Computed values

DFT-r2SCAN run on Zr₂CO [P6₃mc] finished: ΔEf = -1.97 eV per atom
DFT-r2SCAN run on LiHgSi₃B₃O₁₂(001) slab [P1̄], on: cation (remark: with the H2O split) finished: adsorption energy E_ads of H₂O on a surface metal or metalloid cation = -1.01 eV, H₂O adsorption energy minus NH₃ adsorption energy on a metal/metalloid cation = 0.39 eV
DFT-r2SCAN run on ScPt₉In₄ [P6₃/mmc] finished: mass per unit volume = 14.94 g/cm³, ΔE vs. competing phases = 29 meV atom⁻¹, cohesive energy Ec = 5.33 eV per atom, density of states at the Fermi level = 0.41 per eV per atom
DFT-r2SCAN run on delta1-MoN(101̄1) slab finished: surface energy = 1.79 J m-2
DFT-r2SCAN run on Tl₃PbAl₇S₁₃ [R3c] finished: magnetic moment = 0.00 μ_B/atom
r²SCAN+rVV10 run on K₈Sr₈Sn₈HCl₃₈F [P1] finished: mass per unit volume = 3.28 g/cm³, ΔE vs. competing phases = 30 meV atom⁻¹, cohesive energy Ec = 3.75 eV per atom
DFT-r2SCAN run on In₂Ga₁₃SbO₂₄(110) slab [P1] finished: surface energy = 0.60 J m-2
DFT-HSE06 run on AcNbO₄ [P2/c] finished: calculated E_gap = 5.01 eV